Calculated properties

Q: What does PBEsol give for AlBa$_2$Zn$_2$ (Immm, orthorhombic) (in the Sr$_2$Zn$_2$Al lattice)?
A: The computed E$_{gap}$ is 0.0 eV.

Task: estimate the HSEsol result for As$_2$B$_5$N$_2$P (R3m, rhombohedral) (remark: doubtful).
Answer: computed E$_{gap}$ 0.4 eV

Task: estimate the TASK result for NaSe$_2$Y (P$\bar{3}$m1, trigonal).
Answer: computed E$_{gap}$ 3.0 eV

Q: What does rSCAN give for In2AlGaSe4 (I-42m)?
A: The computed E$_{gap}$ is 0.0 eV.